Relaxed structures from a DFT study of interstitial H near the interface of SiO2 on GaN(1-100)

They can include metastable forms and reference structures, such as a clean host or a free molecule. Learned potentials proposed many of the starting structures, and made any amorphous part.

A periodic cell (Ga80H5N80O70Si35, charge +1), relaxed in r2SCAN:
270
Lattice="12.7344 0 0 0 10.3688 0 -0.7418 0.9081 25.2844" pbc="T T T"
N 10.901 4.703 0.426
Ga 10.912 2.729 0.603
N 4.578 4.835 0.635
Ga 1.399 8.038 0.613
N 1.47 10.028 0.609
Ga 1.411 2.79 0.693
N 7.72 4.606 0.707
N 1.402 4.743 0.679
Ga 10.939 7.934 0.66
Ga 7.745 8.012 0.702
N 10.859 9.888 0.653
Ga 4.599 2.878 0.81
Ga 4.557 8.056 0.814
N 4.629 10.01 0.84
N 7.705 9.981 0.915
Ga 7.739 2.694 0.955
Ga 12.527 0.234 1.502
Ga 12.488 5.42 1.478
N 12.518 2.183 1.584
Ga 9.344 5.359 1.552
Ga 2.974 5.475 1.601
N 9.349 7.307 1.638
N 12.555 7.372 1.598
Ga 9.355 0.206 1.731
Ga 2.992 0.276 1.701
N 2.988 2.227 1.695
N 9.413 2.151 1.737
Ga 6.176 5.42 1.658
N 2.926 7.416 1.684
N 6.167 7.364 1.696
Ga 6.155 0.261 1.847
N 6.119 2.201 1.845
Ga 12.517 2.817 3.421
N 2.976 4.804 3.446
N 9.353 4.768 3.43
N 12.511 4.78 3.36
Ga 12.537 8.002 3.431
N 12.533 9.966 3.386
Ga 2.972 2.848 3.511
Ga 9.379 2.816 3.529
N 6.158 4.796 3.505
Ga 2.946 8.019 3.51
Ga 6.165 7.993 3.53
Ga 9.357 7.965 3.473
N 9.358 9.922 3.538
N 2.971 9.976 3.514
Ga 6.155 2.846 3.616
N 6.155 9.942 3.625
Ga 1.357 5.423 4.345
Ga 1.357 0.243 4.379
Ga 10.97 0.217 4.388
N 1.361 2.199 4.393
N 10.968 2.173 4.425
Ga 4.552 5.436 4.407
Ga 7.774 5.416 4.396
Ga 10.952 5.413 4.351
N 1.36 7.374 4.427
N 4.545 7.381 4.437
N 7.769 7.36 4.434
N 10.963 7.362 4.402
Ga 4.545 0.241 4.465
Ga 7.777 0.221 4.462
N 4.543 2.195 4.471
N 7.782 2.18 4.462
Ga 1.366 2.829 6.225
Ga 10.947 2.823 6.243
N 1.368 4.785 6.205
N 7.767 4.778 6.246
N 10.942 4.779 6.213
Ga 10.961 8.002 6.239
N 1.371 9.967 6.231
N 10.956 9.955 6.239
Ga 4.556 2.836 6.28
Ga 7.772 2.825 6.278
N 4.563 4.789 6.253
Ga 1.374 8.011 6.257
Ga 4.55 8.011 6.272
Ga 7.764 8.003 6.264
N 4.55 9.961 6.289
N 7.765 9.954 6.294
Ga 2.954 5.426 7.144
N -0.211 2.184 7.173
N 2.954 2.189 7.16
N 6.168 2.188 7.179
N 9.363 2.185 7.2
Ga 6.169 5.42 7.155
Ga 9.363 5.414 7.157
Ga 12.523 5.42 7.153
N -0.196 7.372 7.221
N 2.956 7.378 7.215
N 6.152 7.371 7.181
N 9.371 7.366 7.173
Ga -0.204 10.599 7.167
Ga 2.952 10.604 7.169
Ga 6.154 10.601 7.168
Ga 9.37 10.599 7.165
Ga -0.219 2.829 8.99
Ga 2.962 2.832 8.973
Ga 6.167 2.834 8.999
Ga 9.35 2.828 9.028
N -0.217 4.786 9.006
N 2.956 4.789 8.986
N 6.174 4.787 9.007
N 9.359 4.778 9.011
Ga 6.143 8.009 9.009
Ga 9.377 8.009 8.993
N -0.205 9.958 9.015
N 2.96 9.963 9.008
N 6.148 9.959 9.004
N 9.36 9.965 9.012
Ga -0.175 8.009 9.063
Ga 2.957 8.018 9.061
N 1.373 2.174 9.877
N 4.568 2.178 9.88
Ga 1.373 5.448 9.919
Ga 4.559 5.433 9.88
Ga 7.772 5.398 9.935
N 7.769 7.352 9.875
Ga 1.384 10.58 9.942
Ga 4.551 10.589 9.917
Ga 7.74 10.621 9.87
Ga 10.952 10.603 9.923
N 7.747 2.204 9.97
N 10.936 2.19 9.965
Ga 10.936 5.406 9.955
N 4.552 7.384 9.993
N 10.955 7.363 9.974
N 1.403 7.393 10.095
Ga 1.384 2.871 11.648
Ga 7.764 8.025 11.643
Ga 4.547 2.847 11.669
N 1.362 4.833 11.737
N 4.562 4.804 11.693
N 7.728 9.974 11.692
Ga 7.708 2.834 11.818
Ga 10.956 2.848 11.789
N 7.789 4.775 11.812
N 10.914 4.793 11.819
Ga 4.56 8.007 11.846
Ga 10.976 7.988 11.787
N 1.389 9.93 11.769
N 4.532 9.945 11.755
N 10.945 9.942 11.78
Ga 1.417 8.009 12.016
N 2.955 2.226 12.537
Ga 9.327 10.601 12.537
N -0.156 2.148 12.629
N 6.251 7.335 12.63
N 6.091 2.137 12.728
N 9.338 2.145 12.672
Ga 2.983 5.41 12.672
Ga 6.143 5.366 12.663
N 9.319 7.422 12.67
Ga -0.176 10.557 12.712
Ga 2.954 10.617 12.736
Ga 6.117 10.552 12.653
Ga -0.205 5.364 12.775
Ga 9.35 5.406 12.81
N -0.243 7.325 12.933
N 3.096 7.37 13.121
H 9.374 2.414 13.658
Si 2.903 2.863 14.183
O 2.901 4.45 14.178
O 6.008 4.402 14.199
O 6.3 9.558 14.222
H 2.886 10.283 14.212
Si 0.043 2.757 14.265
Si 5.764 2.83 14.338
O -0.191 4.337 14.276
Si 6.372 7.942 14.269
Si 9.208 8.043 14.283
O -0.18 9.634 14.292
O 9.008 9.751 14.264
Si 12.194 8.098 14.531
O 9.508 5.153 14.615
H 8.093 9.976 14.571
O 1.516 2.297 14.798
O 4.284 2.347 14.837
Si 3.613 7.496 14.904
O 7.82 7.551 14.942
O 5.198 7.095 14.96
O 10.621 7.884 14.966
O 11.656 1.911 15.066
O 6.698 2.114 15.414
O 3.708 8.94 15.682
O 0.156 7.369 15.776
O 2.833 6.467 15.861
Si 9.384 4.727 16.172
O 7.925 4.113 16.45
Si 11.393 2.301 16.615
O 10.412 3.555 16.585
Si 7.31 2.68 16.804
O 8.311 1.461 17.087
O 0.063 2.734 17.264
O 9.604 5.881 17.273
Si 3.902 9.187 17.3
O 10.81 1.04 17.434
Si 0.098 7.598 17.401
Si 2.785 6.43 17.5
O 0.406 9.178 17.567
O 2.795 10.313 17.658
O 1.244 6.599 17.961
O 3.635 7.728 17.966
O 5.298 9.651 18.002
O 6.36 2.928 18.063
Si 9.382 1.076 18.204
O 3.424 5.109 18.162
O 11.473 7.309 18.197
Si 1.438 10.001 18.491
Si 10.12 6.548 18.653
Si 0.443 2.52 18.824
O 9.024 10.024 18.797
O 0.809 0.976 19.079
O 1.658 3.474 19.144
O 8.935 7.517 19.154
O 9.403 2.247 19.32
O 4.178 2.809 19.325
Si 3.128 4.024 19.343
Si 5.759 2.565 19.514
Si 5.631 9.857 19.612
O 11.937 2.954 19.741
O 1.828 9.005 19.675
O 6.054 1.026 19.858
O 10.451 5.609 19.948
Si 8.553 8.909 19.857
O 6.938 8.986 20.053
Si 10.593 2.399 20.424
O 4.305 9.559 20.513
O 6.388 3.449 20.721
O 3.19 4.651 20.819
Si 2.911 8.765 20.832
O 10.897 0.91 20.939
O 3.301 7.217 20.877
O 8.178 5.342 21.163
O 5.501 5.862 21.23
O 9.425 9.109 21.221
Si 9.775 5.083 21.339
O 10.089 3.496 21.488
Si 6.699 4.808 21.543
Si 3.899 5.895 21.526
O 12.063 8.986 21.778
Si 10.722 9.917 21.796
O 2.067 9.131 22.148
O 10.365 5.763 22.72
Si 0.588 9.282 22.797
O 3.489 5.812 23.102
O 0.327 10.871 23.117
O 6.7 4.674 23.165
O 10.541 10.439 23.307
O 8.221 11.041 23.834
O 2.639 0.883 23.855
O 8.278 6.594 23.95
O 5.437 11.071 23.899
Si 9.884 6.466 24.111
O 5.638 6.817 24.142
O 0.551 8.423 24.162
Si 9.754 1.038 24.292
Si 1.105 1.284 24.268
Si 6.905 5.845 24.257
O 10.098 2.603 24.373
O 0.796 2.848 24.375
Si 4.045 6.627 24.372
O 10.441 7.93 24.375
Si 4.039 1.299 24.511
O 3.483 8.107 24.528
H 7.057 8.722 24.479
Si 6.87 1.17 24.555
O 4.083 2.895 24.553
O 6.964 2.743 24.673
H 0.692 5.99 24.997

A periodic cell (Ga80H5N80O70Si35, charge -1), relaxed in r2SCAN:
270
Lattice="12.7344 0 0 0 10.3688 0 -0.7418 0.9081 25.2844" pbc="T T T"
N 10.9 4.71 0.406
Ga 10.912 2.737 0.594
N 4.581 4.847 0.625
Ga 1.397 8.051 0.601
N 1.469 10.042 0.595
Ga 1.411 2.802 0.689
N 7.719 4.617 0.693
N 1.402 4.754 0.665
Ga 10.938 7.943 0.653
Ga 7.746 8.021 0.692
N 10.856 9.897 0.65
Ga 4.601 2.889 0.804
Ga 4.557 8.064 0.799
N 4.63 10.02 0.824
Ga 7.739 2.705 0.948
N 7.705 9.991 0.9
Ga 12.526 0.244 1.501
Ga 9.345 5.367 1.546
Ga 12.488 5.429 1.471
N 12.518 2.194 1.571
Ga 2.974 5.486 1.595
N 9.348 7.316 1.621
N 12.556 7.382 1.581
Ga 9.352 0.217 1.73
Ga 2.992 0.287 1.693
N 2.989 2.238 1.681
N 9.413 2.162 1.724
Ga 6.177 5.431 1.655
N 2.926 7.428 1.662
N 6.166 7.375 1.678
Ga 6.155 0.271 1.839
N 6.119 2.211 1.832
N 12.51 4.788 3.343
Ga 12.516 2.826 3.418
N 2.978 4.812 3.428
N 9.354 4.776 3.413
Ga 12.537 8.009 3.424
N 12.534 9.973 3.371
Ga 9.379 2.824 3.525
Ga 2.974 2.857 3.505
N 6.16 4.803 3.49
Ga 2.948 8.028 3.496
Ga 6.166 8.001 3.523
Ga 9.357 7.971 3.467
N 9.357 9.93 3.524
N 2.972 9.985 3.494
Ga 6.157 2.854 3.611
N 6.156 9.95 3.607
Ga 1.358 5.429 4.34
Ga 10.969 0.222 4.388
Ga 1.358 0.251 4.374
N 1.363 2.207 4.373
N 7.782 2.186 4.444
N 10.969 2.179 4.408
Ga 4.553 5.444 4.402
Ga 7.776 5.422 4.396
Ga 10.951 5.42 4.351
N 1.365 7.381 4.399
N 4.543 7.389 4.41
N 7.769 7.366 4.413
N 10.964 7.369 4.38
Ga 4.547 0.249 4.46
Ga 7.777 0.227 4.461
N 4.543 2.203 4.453
Ga 1.367 2.833 6.221
Ga 10.946 2.825 6.243
N 1.37 4.788 6.183
N 4.564 4.792 6.231
N 7.769 4.78 6.228
N 10.943 4.781 6.194
Ga 1.38 8.015 6.242
Ga 10.961 8.002 6.237
N 1.372 9.972 6.206
N 10.957 9.957 6.221
Ga 4.559 2.84 6.277
Ga 7.775 2.827 6.277
Ga 4.549 8.015 6.261
Ga 7.765 8.003 6.263
N 4.552 9.966 6.268
N 7.767 9.956 6.275
N 2.955 2.191 7.141
Ga 2.956 5.429 7.138
N 6.145 7.372 7.145
N 9.371 7.364 7.145
N -0.208 2.185 7.15
N 6.167 2.19 7.157
N 9.364 2.183 7.18
Ga -0.211 5.421 7.151
Ga 6.171 5.423 7.156
Ga 9.363 5.415 7.165
N -0.183 7.372 7.178
N 2.959 7.381 7.191
Ga -0.203 10.6 7.165
Ga 2.953 10.605 7.161
Ga 6.159 10.602 7.169
Ga 9.37 10.594 7.174
Ga -0.223 2.825 8.986
Ga 2.965 2.831 8.97
Ga 6.178 2.83 8.997
Ga 9.35 2.821 9.032
N -0.214 4.778 8.982
N 2.959 4.787 8.964
N 6.176 4.78 8.984
N 9.36 4.771 8.998
Ga -0.165 8.008 9.042
Ga 6.144 8.008 8.996
Ga 9.376 7.987 9.002
N 9.361 9.949 8.994
N -0.2 9.959 8.99
N 2.96 9.962 8.98
N 6.151 9.959 8.982
Ga 2.962 8.016 9.059
N 7.739 7.35 9.817
N 1.375 2.168 9.857
N 4.57 2.177 9.859
N 7.745 2.183 9.943
N 10.942 2.173 9.934
Ga 1.371 5.445 9.909
Ga 4.567 5.43 9.874
N 10.993 7.357 9.896
Ga 1.384 10.572 9.934
Ga 4.556 10.585 9.902
Ga 7.752 10.595 9.899
Ga 10.944 10.582 9.937
Ga 7.777 5.407 9.953
Ga 10.935 5.412 9.967
N 4.553 7.379 9.971
N 1.411 7.388 10.069
Ga 1.378 2.862 11.638
Ga 4.56 2.839 11.662
N 1.368 4.824 11.716
N 4.565 4.794 11.675
Ga 7.825 7.987 11.66
N 1.396 9.919 11.748
N 4.535 9.947 11.711
N 7.733 9.949 11.696
Ga 7.728 2.809 11.812
Ga 10.94 2.822 11.779
N 7.776 4.732 11.788
N 10.931 4.748 11.794
Ga 4.596 8.012 11.843
Ga 10.915 7.963 11.77
N 10.947 9.928 11.755
Ga 1.402 7.999 12.016
N 9.34 7.293 12.412
N 2.955 2.214 12.515
N -0.153 2.126 12.615
N 9.344 2.108 12.623
Ga 6.165 5.367 12.649
N 6.261 7.321 12.613
N 6.09 2.126 12.718
Ga -0.223 5.357 12.749
Ga 2.989 5.404 12.652
Ga -0.194 10.528 12.688
Ga 6.142 10.535 12.651
Ga 9.324 10.516 12.663
Ga 2.969 10.598 12.708
Ga 9.35 5.482 12.795
N -0.241 7.31 12.9
N 3.113 7.36 13.104
H 9.365 2.392 13.605
Si 0.043 2.745 14.242
Si 2.899 2.846 14.158
O 2.891 4.434 14.154
O 5.977 4.4 14.184
Si 6.397 7.987 14.245
O 6.034 9.547 14.177
H 2.897 10.27 14.184
Si 5.758 2.825 14.318
O -0.169 4.328 14.257
O -0.14 9.613 14.271
O 9.087 10.095 14.393
Si 12.108 8.097 14.474
O 9.479 4.984 14.572
O 1.514 2.284 14.789
O 4.276 2.336 14.822
O 10.538 7.936 14.814
Si 3.652 7.476 14.871
O 7.838 7.738 14.925
O 5.231 7.091 14.952
O 11.651 1.923 15.064
Si 9.153 8.707 15.194
O 6.679 2.157 15.435
O 0.061 7.342 15.733
O 3.673 8.908 15.687
O 2.856 6.445 15.832
Si 9.37 4.718 16.142
O 7.912 4.148 16.535
Si 11.36 2.299 16.6
O 10.39 3.557 16.635
H 9.163 8.957 16.635
Si 7.263 2.719 16.822
O 8.211 1.481 17.185
O 9.621 5.912 17.218
O 0.029 2.705 17.281
Si 0.076 7.58 17.34
Si 3.898 9.152 17.284
O 10.756 1.041 17.422
Si 2.773 6.41 17.459
O 0.424 9.154 17.524
O 2.812 10.294 17.679
O 1.225 6.577 17.899
O 3.616 7.7 17.971
O 5.297 9.609 17.995
O 6.273 2.983 18.06
Si 9.348 1.109 18.221
O 3.398 5.089 18.154
O 11.478 7.325 18.207
Si 1.435 9.968 18.468
Si 10.111 6.564 18.607
Si 0.428 2.48 18.824
O 9.027 10.085 18.901
O 0.793 0.933 19.073
O 1.649 3.43 19.137
O 8.935 7.541 19.136
O 9.415 2.295 19.327
Si 3.097 4.024 19.344
O 4.153 2.816 19.409
Si 5.74 2.569 19.514
Si 5.627 9.852 19.589
O 1.811 8.973 19.665
O 6.051 1.024 19.822
O 11.963 2.922 19.793
O 10.422 5.614 19.914
Si 8.545 8.911 19.874
O 6.926 8.982 20.067
Si 10.587 2.409 20.439
O 4.293 9.584 20.497
O 6.403 3.419 20.736
O 3.111 4.691 20.809
Si 2.906 8.783 20.818
O 3.321 7.247 20.918
O 10.841 0.917 20.974
O 8.162 5.35 21.153
O 5.475 5.82 21.215
Si 9.765 5.102 21.312
O 9.411 9.071 21.256
O 10.092 3.522 21.495
Si 6.692 4.792 21.536
Si 3.878 5.893 21.525
O 12.057 9.003 21.77
Si 10.699 9.909 21.807
O 2.061 9.174 22.13
O 10.356 5.792 22.692
Si 0.583 9.311 22.781
O 3.484 5.799 23.106
O 0.32 10.899 23.105
O 6.7 4.679 23.16
O 10.542 10.421 23.328
O 2.637 0.903 23.842
O 8.221 11.055 23.821
O 8.274 6.606 23.934
O 5.438 11.087 23.884
Si 9.881 6.476 24.095
O 5.636 6.823 24.118
O 0.554 8.448 24.144
Si 6.903 5.854 24.246
Si 9.755 1.042 24.292
Si 1.102 1.303 24.259
O 10.104 2.606 24.362
O 0.798 2.867 24.364
Si 4.045 6.631 24.363
O 10.439 7.937 24.365
Si 6.871 1.181 24.546
Si 4.039 1.313 24.501
O 4.085 2.909 24.542
O 3.487 8.114 24.508
H 7.051 8.736 24.467
O 6.966 2.754 24.664
H 0.692 5.998 24.983

A periodic cell (Ga80H5N80O70Si35, net moment 1 μB), relaxed in r2SCAN:
270
Lattice="12.7344 0 0 0 10.3688 0 -0.7418 0.9081 25.2844" pbc="T T T"
N 10.896 4.714 0.406
Ga 10.908 2.74 0.591
N 4.577 4.848 0.625
Ga 1.395 8.05 0.608
N 10.854 9.899 0.64
N 1.469 10.04 0.593
Ga 1.408 2.801 0.682
N 7.715 4.619 0.692
N 1.399 4.754 0.663
Ga 10.935 7.945 0.65
Ga 7.741 8.024 0.691
Ga 4.597 2.89 0.801
Ga 4.553 8.069 0.806
N 4.627 10.023 0.823
Ga 7.736 2.706 0.944
N 7.702 9.993 0.898
Ga 12.524 0.244 1.494
Ga 9.341 5.37 1.545
Ga 12.486 5.43 1.468
N 12.514 2.194 1.567
Ga 2.97 5.485 1.594
N 9.344 7.318 1.621
N 12.55 7.382 1.583
Ga 9.35 0.218 1.723
Ga 2.99 0.288 1.692
N 2.985 2.239 1.679
N 9.409 2.163 1.722
Ga 6.173 5.432 1.654
N 2.923 7.427 1.67
N 6.163 7.376 1.681
Ga 6.152 0.273 1.837
N 6.116 2.212 1.83
N 12.507 4.788 3.343
Ga 12.513 2.826 3.411
N 2.974 4.812 3.431
N 9.349 4.777 3.414
Ga 12.533 8.009 3.422
N 12.53 9.973 3.369
Ga 9.374 2.825 3.52
Ga 2.969 2.857 3.501
N 6.155 4.804 3.491
Ga 2.943 8.027 3.502
Ga 6.161 8.002 3.522
Ga 9.352 7.973 3.462
N 9.353 9.931 3.523
N 2.97 9.984 3.497
Ga 6.151 2.855 3.607
N 6.151 9.951 3.609
Ga 1.354 5.429 4.336
Ga 10.948 5.42 4.342
Ga 10.966 0.224 4.378
Ga 1.355 0.25 4.368
N 1.359 2.205 4.375
N 7.777 2.187 4.447
N 10.965 2.18 4.408
Ga 4.548 5.444 4.4
Ga 7.771 5.423 4.389
N 1.357 7.38 4.41
N 4.543 7.389 4.423
N 7.765 7.367 4.419
N 10.958 7.369 4.384
Ga 4.543 0.248 4.459
Ga 7.772 0.229 4.454
N 4.539 2.202 4.457
Ga 1.364 2.834 6.213
Ga 10.942 2.828 6.233
N 1.365 4.789 6.19
N 4.56 4.793 6.239
N 7.762 4.783 6.232
N 10.938 4.783 6.197
Ga 1.372 8.015 6.247
Ga 10.956 8.006 6.228
N 1.371 9.971 6.212
N 10.951 9.96 6.223
Ga 4.553 2.84 6.272
Ga 7.767 2.83 6.27
Ga 4.548 8.015 6.266
Ga 7.759 8.008 6.256
N 4.549 9.966 6.279
N 7.759 9.959 6.28
N 2.95 2.191 7.147
Ga 2.951 5.43 7.136
Ga 6.164 5.424 7.149
Ga 9.358 5.418 7.147
Ga 12.519 5.423 7.141
N 6.164 2.192 7.17
N 9.357 2.189 7.185
N 12.521 2.188 7.155
N -0.2 7.374 7.2
N 2.954 7.382 7.203
N 6.151 7.375 7.171
N 9.366 7.369 7.159
Ga -0.204 10.602 7.15
Ga 2.949 10.606 7.162
Ga 6.152 10.605 7.166
Ga 9.364 10.603 7.154
Ga -0.221 2.833 8.975
Ga 2.959 2.833 8.963
Ga 6.162 2.837 8.993
Ga 9.341 2.831 9.017
N -0.221 4.787 8.992
N 2.954 4.789 8.976
N 6.169 4.789 8.998
N 9.351 4.78 9
Ga -0.176 8.009 9.046
Ga 6.14 8.01 9.005
Ga 9.371 8.012 8.982
N -0.202 9.959 8.992
N 2.957 9.964 8.999
N 6.147 9.961 9.002
N 9.351 9.967 8.998
Ga 2.957 8.018 9.055
N 1.368 2.17 9.864
N 4.563 2.18 9.873
N 10.932 2.195 9.945
Ga 1.369 5.45 9.906
Ga 4.554 5.437 9.877
Ga 7.766 5.402 9.928
Ga 10.931 5.408 9.94
N 7.768 7.356 9.873
Ga 1.381 10.576 9.935
Ga 4.547 10.591 9.912
Ga 7.737 10.62 9.875
Ga 10.953 10.607 9.888
N 7.741 2.204 9.966
N 4.552 7.387 9.992
N 10.953 7.362 9.956
N 1.4 7.393 10.083
Ga 1.377 2.868 11.633
Ga 7.76 8.023 11.645
Ga 4.541 2.849 11.662
N 1.356 4.829 11.726
N 4.558 4.805 11.69
N 10.949 9.948 11.726
N 4.531 9.957 11.745
N 7.728 9.971 11.714
Ga 7.696 2.842 11.812
Ga 10.95 2.853 11.766
N 7.78 4.782 11.807
N 10.907 4.799 11.81
Ga 10.98 7.997 11.762
N 1.384 9.925 11.773
Ga 4.563 8.018 11.851
Ga 1.43 7.999 12.004
N 2.944 2.226 12.533
Ga 9.334 10.613 12.498
N -0.168 2.142 12.619
N 6.255 7.34 12.639
N 6.082 2.149 12.733
N 9.335 2.154 12.656
Ga 2.979 5.418 12.663
Ga 6.136 5.378 12.662
N 9.329 7.432 12.668
Ga -0.193 10.547 12.684
Ga 2.957 10.615 12.73
Ga 6.114 10.563 12.675
Ga -0.208 5.361 12.757
Ga 9.341 5.409 12.797
N -0.242 7.321 12.93
N 3.115 7.368 13.147
H 9.365 2.425 13.641
Si 0.025 2.755 14.245
Si 2.88 2.866 14.171
O 5.983 4.419 14.203
O 2.859 4.452 14.168
O 6.157 9.569 14.215
H 2.874 10.289 14.21
Si 5.743 2.846 14.335
O -0.224 4.333 14.269
Si 6.367 7.987 14.27
Si 9.246 8.041 14.279
O -0.351 9.636 14.287
O 9.289 9.772 14.257
Si 12.176 8.063 14.521
O 9.438 5.129 14.61
O 1.492 2.297 14.795
O 4.261 2.363 14.837
H 9.994 10.108 14.841
Si 3.642 7.481 14.915
O 7.835 7.65 14.933
O 5.231 7.102 14.993
O 10.625 7.755 15.014
O 11.631 1.911 15.057
O 6.667 2.149 15.43
O 3.688 8.926 15.702
O 0.207 7.396 15.764
O 2.879 6.442 15.884
Si 9.343 4.733 16.17
O 7.888 4.141 16.509
Si 11.36 2.312 16.599
O 10.37 3.554 16.575
Si 7.262 2.703 16.821
O 8.257 1.483 17.121
O 0.02 2.738 17.269
O 9.601 5.889 17.263
Si 3.907 9.185 17.305
O 10.759 1.03 17.383
Si 0.122 7.599 17.39
Si 2.811 6.428 17.515
O 0.408 9.182 17.574
O 2.805 10.318 17.672
O 1.263 6.602 17.961
O 3.644 7.733 17.995
O 5.302 9.653 18.009
O 6.298 2.938 18.074
Si 9.355 1.096 18.203
O 3.448 5.115 18.199
O 11.49 7.297 18.175
Si 1.442 10.007 18.492
Si 10.128 6.554 18.635
Si 0.433 2.526 18.818
O 9.017 10.048 18.814
O 0.804 0.984 19.069
O 1.65 3.486 19.107
O 8.954 7.537 19.139
O 9.421 2.273 19.308
O 4.15 2.793 19.382
Si 3.116 4.023 19.361
Si 5.737 2.559 19.533
Si 5.633 9.852 19.615
O 1.825 9.018 19.683
O 11.95 2.961 19.764
O 6.054 1.022 19.869
O 10.445 5.615 19.936
Si 8.556 8.915 19.858
O 6.941 8.98 20.057
Si 10.594 2.41 20.428
O 4.31 9.551 20.52
O 6.386 3.44 20.731
O 3.145 4.649 20.839
Si 2.911 8.765 20.834
O 10.885 0.916 20.933
O 3.286 7.213 20.874
O 8.164 5.349 21.143
O 5.477 5.845 21.217
O 9.426 9.109 21.223
Si 9.763 5.096 21.328
O 10.079 3.509 21.484
Si 6.689 4.809 21.538
Si 3.877 5.891 21.53
O 12.065 8.997 21.768
Si 10.721 9.923 21.795
O 2.069 9.135 22.15
O 10.354 5.781 22.701
Si 0.587 9.293 22.792
O 3.475 5.819 23.104
O 0.329 10.884 23.102
O 6.699 4.685 23.157
O 10.543 10.451 23.302
O 2.639 0.901 23.836
O 8.218 11.054 23.816
O 8.271 6.607 23.928
O 5.435 11.088 23.88
Si 9.877 6.479 24.1
O 5.632 6.826 24.116
Si 6.9 5.859 24.248
O 0.544 8.434 24.154
Si 9.749 1.05 24.286
Si 1.104 1.297 24.257
O 10.094 2.615 24.357
O 0.792 2.861 24.358
Si 4.041 6.64 24.368
O 10.431 7.945 24.357
Si 6.868 1.182 24.542
Si 4.038 1.315 24.499
O 4.082 2.911 24.538
O 3.484 8.122 24.514
H 7.046 8.735 24.466
O 6.964 2.756 24.659
H 0.69 6.003 24.982
